- pristine Cu2O(111), surface Cu atom (bonded to O, and to Cl of the adsorbate; 0.5 Å below the adsorbate-free surface's top heavy atom) beside reacted AlMe2Cl (split into CH3AlCl (on Cu and O) and CH3O (with O from the slab, with no bond to the surface)), adsorption density 0.81 nm⁻²: r2SCAN ΔSCF on r2SCAN+rVV10 geometries (remark: its lab check passed, but had no case like this; another termination may be more stable; the surface is metastable, as it has a lower form; other products may be lower; less sure for a transition metal in a compound) Cu 2p3/2 core-level shift with respect to the substrate line 0.51 eV, initial-state contribution to the substrate-referenced copper 2p3/2 binding-energy shift 0.11 eV, Cu 2p3/2 core-level shift from the substrate line (final-state part only) 0.40 eV